DFT results

LaNi<sub>2</sub>Si in R-3m, No. 166, (11-20) slab, 6.0 Å thick by DFT (PBEsol) => surface energy per unit area 1.6 J/m^2
δ′-NbN in P63/mmc, (10-10) surface, 5.1 Å film by DFT (PBEsol) => surface energy per unit area 2.5 J/m^2
rutile VO<sub>2</sub>, (001) slab, 4.1 Å thick by DFT (PBEsol) (remark: doubtful: it includes the strain energy of another functional's geometry) => surface energy per unit area 1.7 J/m^2
CsRb<sub>3</sub> in Fm-3m, No. 225, (110) slab, 16.0 Å thick by revPBE (remark: doubtful: it includes the strain energy of another functional's geometry) => surface energy per unit area 0.1 J/m^2
InGaZnO<sub>4</sub> in R3m, No. 160, (11-20) slab, 4.9 Å thick by r2SCAN meta-GGA (remark: doubtful: the cells may differ in a second way, such as a distortion that only some of them made, so their differences needn't come from the stated change) => surface energy per unit area 1.4 J/m^2
Ag2S in Cmcm, (010) surface, 6.9 Å film by PET-OMAD-S (machine-learned potential) => surface energy per unit area 0.2 J/m^2
KSb<sub>2</sub> in C2/m, No. 12, (010) slab, 8.4 Å thick by PBE+D3(BJ) (remark: doubtful: it includes the strain energy of another functional's geometry) => surface energy per unit area 0.4 J/m^2
CuPt-ordered InGaAs<sub>2</sub> in R3m, No. 160, (11-20) slab, 6.2 Å thick by MACE-MPA-0 (machine-learned potential) => surface energy per unit area 0.5 J/m^2
PtNi<sub>2</sub> in P2<sub>1</sub>/m, No. 11, (010) slab, 6.7 Å thick by DFT (PBE) => surface energy per unit area 2.0 J/m^2
Li2VO2F in C2/m, (100) surface, 8.8 Å film by PET-OMAD-S (machine-learned potential) => surface energy per unit area 1.9 J/m^2
Li<sub>3</sub>Al<sub>2</sub>GaO<sub>6</sub> in C2/m, No. 12, (010) slab, 4.3 Å thick by vdW-DF-C09 (remark: doubtful: it includes the strain energy of another functional's geometry) => surface energy per unit area 2.7 J/m^2
tetragonal zircon BiVO<sub>4</sub> in I4<sub>1</sub>/amd, No. 141, (110) slab, 7.8 Å thick by PET-OMat-S (machine-learned potential) => surface energy per unit area 0.5 J/m^2
Zr<sub>2</sub>AlC MAX phase in P6<sub>3</sub>/mmc, No. 194, (11-20) slab, 6.6 Å thick by DFT (PBEsol) => surface energy per unit area 2.1 J/m^2
SrCaTi<sub>2</sub>O<sub>6</sub> in I-42m, No. 121, (100) slab, 8.1 Å thick by PET-MAD-S 1.6 (machine-learned potential) => surface energy per unit area 1.2 J/m^2
Zn<sub>2</sub>Al<sub>5</sub> in C2/m, No. 12, (100) slab, 9.4 Å thick by rSCAN (remark: doubtful: it includes the strain energy of another functional's geometry) => surface energy per unit area 0.9 J/m^2
orthorhombic Ag2SO4 in Fddd, (010) surface, 5.7 Å film by DFT-LDA (remark: doubtful: it includes the strain energy of another functional's geometry) => surface energy per unit area 0.6 J/m^2